Computed values

* wurtzite Al₀.₇₅Y₀.₂₅N(0001) sandwiched between short-circuited Zr-terminated ZrB₂(0001) electrodes, 8-cation-plane alloy film, zigzag-chain minority-cation order, AlB₂-type ZrB₂ strained to match, abrupt contacts, single-domain state: PBEsol with a finer k-mesh on r²SCAN+rVV10 geometries (remark: the same calculation in HSE06 missed its lab check; the electrode is strained by up to 5.6%; carriers spilled into the film in r2SCAN+rVV10, so barriers and fields reflect a pinned band edge, not the interface) electron barrier (interface that the polarization points away from) -0.70 eV, electron barrier (interface that the polarization points toward) 1.19 eV, hole barrier (interface that the polarization points away from) 3.41 eV, hole barrier (interface that the polarization points toward) 1.52 eV
* a shorted capacitor of polar (Pca21) ZrO2 (111) between Ru(0001) electrodes, 6 cation planes thick, hcp Ru strained to fit the film, abrupt single-domain model, polarization counted from cubic fluorite, with 1 O removed for each outermost cation at its top interface, polarized toward the top interface: HSE06 band edges on the r²SCAN+rVV10 line-up (remark: this method missed its lab check) electron barrier (interface that the polarization points away from) 1.93 eV, electron barrier (interface that the polarization points toward) 1.60 eV, hole barrier (interface that the polarization points away from) 3.58 eV, hole barrier (interface that the polarization points toward) 3.90 eV
* short-circuited Pd(111)/HfO₂(111)/Pd(111) capacitor with the film in the ferroelectric Pca2_1 phase, single-domain film of 6 cation layers, sharp interfaces, fcc Pd electrodes strained to the film lattice, P relative to cubic fluorite: PBEsol on r²SCAN+rVV10 geometries (remark: the same calculation in HSE06 missed its lab check) electron barrier (interface that the polarization points away from) 2.35 eV, electron barrier (interface that the polarization points toward) 2.19 eV, hole barrier (interface that the polarization points away from) 2.00 eV, hole barrier (interface that the polarization points toward) 2.16 eV
* ferroelectric Pca2_1 Hf₀.₅Zr₀.₅O₂(001) film sandwiched between Ti-terminated TiN(111) electrodes under short-circuit conditions, 8 cation planes thick, ordered alloy, rock-salt TiN strained to fit the film, abrupt single-domain model, polarization counted from cubic fluorite, with 1/2 O added and 1/2 H added for each outermost cation at its top interface, polarized toward the top interface: TASK on r²SCAN+rVV10 geometries (remark: the same calculation in HSE06 missed its lab check) electron barrier (interface that the polarization points away from) 1.20 eV, electron barrier (interface that the polarization points toward) 1.17 eV, hole barrier (interface that the polarization points away from) 4.16 eV, hole barrier (interface that the polarization points toward) 4.19 eV